[ωB97M-V/SMD//B3LYP-D4] second transition state for Y–O bond breaking in Y2O3 wet etching by aqueous F⁻ (cluster model YF2(H2O)-OY(OH)2(H2O)), 3 further explicit waters, etchant at 1 mol/L, a path on which the metal first binds the new group; at this point: 2 H transfers: Wiberg bond index of the Y–O bond to the leaving group = 0.27, IAO atomic charge at the Y centre = 1.48 e, q_IAO(leaving O) = -0.76 e
[ωB97M-V/SMD//B3LYP-D4] intermediate 1 in the scission of the Y-O bond of Y2O3 (cluster model Y(OH)F(H2O)-OY(OH)2(H2O)) by the HF2⁻ anion in an aqueous medium, 3 further explicit waters, etchant at 1 mol/L, a path on which the metal first binds the new group; at this point: with the bond whole and a new group other than water on the metal: Wiberg bond index of the Y–O bond to the leaving group = 0.41, IAO atomic charge at the Y centre = 1.44 e, q_IAO(leaving O) = -0.85 e
[ωB97M-V/SMD//B3LYP-D4] transition state in the aqueous cleavage of the Y-O bond of Y(OH)2(H2O)-OSi(OH)3 (a cluster model of a silicate of Y) by OH⁻, 3 further explicit waters, etchant at 1 mol/L, hydrolysis; at this point: Y-O breaks: Wiberg bond index of the Y–O bond to the leaving group = 0.08, IAO atomic charge at the Y centre = 1.47 e, q_IAO(leaving O) = -1.05 e
[ωB97M-V/SMD//B3LYP-D4] the third transition state in the aqueous cleavage of the Y-O bond of Y(OH)2(H2O)-OSi(OH)3 (a cluster model of a silicate of Y) by F⁻, 3 further explicit waters, etchant at 1 mol/L, a path on which the metal first binds the new group; at this point: Y-O breaks (remark: the vibrations don't confirm a saddle): Wiberg bond index of the Y–O bond to the leaving group = 0.11, IAO atomic charge at the Y centre = 1.49 e, q_IAO(leaving O) = -0.92 e
[ωB97M-V/SMD//B3LYP-D4] third intermediate in the aqueous cleavage of the Y-O bond of Y(OH)2(H2O)-OSi(OH)3 (a cluster model of a silicate of Y) by H2O2 (keeping its O-O bond), 3 further explicit waters, etchant at 1 mol/L, a path on which the metal first binds the new group; at this point: with the bond whole and a new group other than water on the metal: Wiberg bond index of the Y–O bond to the leaving group = 0.25, IAO atomic charge at the Y centre = 1.36 e, q_IAO(leaving O) = -0.85 e
[ωB97M-V/SMD//B3LYP-D4] the first transition state in the aqueous cleavage of the Y-O bond of Y(OH)2(H2O)-OY(OH)2(H2O) (a cluster model of Y2O3) by HF2⁻, 3 further explicit waters, etchant at 1 mol/L, a path on which the metal first binds the new group; at this point: Y-F forms: Wiberg bond index of the Y–O bond to the leaving group = 0.52, IAO atomic charge at the Y centre = 1.54 e, q_IAO(leaving O) = -0.85 e, WBI of the forming Y–F bond = 0.09
[ωB97M-V/SMD//B3LYP-D4] the first transition state in the aqueous cleavage of the Y-O bond of Y(OH)F(H2O)-OY(OH)2(H2O) (a cluster model of Y2O3) by F⁻, 3 further explicit waters, etchant at 1 mol/L, a path on which the metal first binds the new group; at this point: Y-F forms: Wiberg bond index of the Y–O bond to the leaving group = 0.51, IAO atomic charge at the Y centre = 1.54 e, q_IAO(leaving O) = -0.85 e, WBI of the forming Y–F bond = 0.07
[ωB97M-V/SMD//B3LYP-D4] first intermediate in the aqueous cleavage of the Y-O bond of Y(OH)2(H2O)-OSi(OH)3 (a cluster model of a silicate of Y) by HF, 3 further explicit waters, etchant at 1 mol/L, a path on which the metal first binds the new group; at this point: with the bond whole and a new group other than water on the metal: Wiberg bond index of the Y–O bond to the leaving group = 0.52, IAO atomic charge at the Y centre = 1.48 e, q_IAO(leaving O) = -1.00 e, Wiberg bond index of the newly formed Y–F bond = 0.62